Calculated properties

reaction Mo((CH3)3CN)2(N(CH3)2)2* + O* → Mo(CH3C(CH2)(CH3)N)((CH3)3CN)(N(CH3)2)2* + OH* on Mo(321); harmonic transition-state theory on optB88-vdW//rev-vdW-DF2 (remark: the same calculation in rev-vdW-DF2 missed its lab check on barriers); log10 of the forward rate constant in s⁻¹ (200 °C, per site at unit coverages): -8.3; log10 of the forward rate constant in s⁻¹ (300 °C, per site at unit coverages): -4.9; log10 of the forward rate constant in s⁻¹ (400 °C, per site at unit coverages): -2.5; log10 of the backward rate constant in s⁻¹ (300 °C, per site at unit coverages): -6.6
reaction RuCp2* + O* → Ru(cyclo[CCHCHCHCH])(Cp)* + OH* on Ru(10-11); harmonic transition-state theory on RPBE//rev-vdW-DF2; log10 of the forward rate constant in s⁻¹ (200 °C, per site at unit coverages): 1.0; log10 of the forward rate constant in s⁻¹ (300 °C, per site at unit coverages): 3.0; log10 of the forward rate constant in s⁻¹ (400 °C, per site at unit coverages): 4.5; log10 of the backward rate constant in s⁻¹ (300 °C, per site at unit coverages): -11.4